{"compound": "monoclinic La2CeYTi2O10", "space_group": "Pm", "system": "temperature: 1600", "method": "PET-OMat, by classical dynamics at 300 K", "linear thermal expansion at 300 K in dynamics under a universal potential [10⁻⁶/K]": 11.1}
{"compound": "orthorhombic Zr6Ni7Sn6", "space_group": "C222", "system": "temperature: 1200", "method": "PET-OMat, by classical dynamics at 300 K", "linear thermal expansion at 300 K in dynamics under a universal potential [10⁻⁶/K]": 11.1}
{"compound": "trigonal GdHf16V(CN2)9N18", "space_group": "P3", "system": "temperature: 1600", "method": "PET-OMat, by classical dynamics at 300 K", "linear thermal expansion at 300 K in dynamics under a universal potential [10⁻⁶/K]": 8.6}
{"compound": "cubic LiPdIn2", "space_group": "Fm-3m", "system": "temperature: 1200", "method": "PET-MAD, by classical dynamics at 300 K", "linear thermal expansion at 300 K in dynamics under a universal potential [10⁻⁶/K]": 23.7}
{"compound": "orthorhombic Mn2ThU7N16", "space_group": "Amm2", "system": "temperature: 1200", "method": "PET-OMat, by classical dynamics at 300 K", "linear thermal expansion at 300 K in dynamics under a universal potential [10⁻⁶/K]": 12.3}
{"compound": "ReRuAlSi2", "space_group": "I4mm", "system": "temperature: 1200", "method": "PET-MAD, by classical dynamics at 300 K", "linear thermal expansion at 300 K in dynamics under a universal potential [10⁻⁶/K]": 8.4}
{"compound": "orthorhombic Co2FeN3", "space_group": "Imm2", "system": "temperature: 1000", "method": "PET-OMat, by classical dynamics at 300 K", "linear thermal expansion at 300 K in dynamics under a universal potential [10⁻⁶/K]": 6.0}